DFT-r2SCAN predicts that Rh$_2$Pt$_8$Ag (C2/m, No. 12) has a mean Rh Bader volume of 13.4 Å3, a mean Pt Bader volume of 15.9 Å3 and a mean Ag Bader volume of 13.4 Å3. DFT-r2SCAN predicts that RaZnO2 (P3121) has a Zn–O nearest-neighbor distance of 1.93 Å and a Ra–O nearest-neighbor distance of 2.77 Å. r²SCAN+rVV10 gives Cs2HgF (C2/m) a width of the photon-energy range with hyperbolic dispersion of 1.03 eV and an average interband ε₂ between 800 and 2500 nm of 3.3. DFT-r2SCAN predicts that MgHf$_5$N$_6$ (C2/m, No. 12) has an imaginary part of the interband dielectric function at 3 eV of 1.3 and an imaginary part of the interband dielectric function at 5 eV of 3.6.